crystal; symmetry; case; theory; calculated band gap [eV]
CdAg2GeTe3S; P1, #1; ordered P1 structure with 67% unlike-atom pairs; GW (G0W0 from HSE06); 1.1
Cs2NiTeO6; P-3m1; -; GW (G0W0 from r2SCAN); 3.8